DFT results

Calculations on an O atom (bonded to 2 Si at 1.62 to 1.67 Å with an angle of 128°; 5.7 Å from the defect's centre; 1.0 Å into the amorphous SiO2 from the interface) at interstitial H (charge -1; 4.5 Å into the Si from the interface) in a stack of SiO₂/Si(110) with PBEsol ΔSCF on HSE06 geometries (remark: atoms' shifts narrowly missed their lab check; one small model of the interface) yield an O 1s core-level shift relative to the same atom in the defect-free structure of -0.27 eV, an O 1s core-level shift in the initial-state approximation, with respect to the same atom in the absence of the defect of -0.27 eV and a final-state contribution to the O 1s core-level shift relative to the same atom without the defect of 0.00 eV.